TaNbN2 [Pmm2]; DFT-PBE; bulk modulus 326 GPa
CrAsO4 [Cmcm]; DFT-PBEsol (remark: not the ground state); energy of formation -1.53 eV/atom; vs lab value: CrAsO4 (phase not stated): formation enthalpy = -1062.1 kJ/mol (298.15 K)
WNb2C3 [P-3m1]; DFT-PBE; density of states within about 0.2 eV of the Fermi level 0.413 states/eV per atom
VTaC2 [P-6], under 15 GPa pressure; DFT-PBEsol; theoretical band gap 0.00 eV